DFT results

PBE0 gives rhombohedral ScAl₃O₆ (scandium aluminum oxide) (#146) a computed Eg (direct) of 7.287 eV. DFT-PBEsol gives tetragonal ordered Si₀.₅Ge₀.₅O₂ (#119) a computed Eg (direct) of 3.818 eV. HSE06@PBE gives monoclinic In₄Ga₃AlN₈ (indium gallium aluminum nitride) (#6) a computed Eg (direct) of 1.381 eV. PBEsol0 gives orthorhombic ordered AlAs₀.₇₅Sb₀.₂₅ (#25) (under biaxial strain of -2.4% in the (100) plane, other dimensions fixed) a computed Eg (direct) of 2.282 eV.